DFT results

Formula & System & Method & Remark & Activation free energy at 25 °C (largest rise from the reactants or any earlier minimum) [kJ/mol] \\
\hline
the aqueous cleavage of the Zr-O bond of ZrF3-OSi(OH)3 (a cluster model of a silicate of Zr) by HCl & 3 further explicit waters, etchant at 1 mol/L, its parts already together, an alternative to the lowest path found, a path on which the metal first binds the new group & ωB97M-V/SMD//B3LYP-D4 & this method missed its lab check; the metal has fewer neighbors than in many solids, so may react far more easily than its film; the metal may hold too few waters; ωB97M-V's barriers on metals are below measured ones; forms with a further bridge, which can be much lower, were left out & 40.0 \\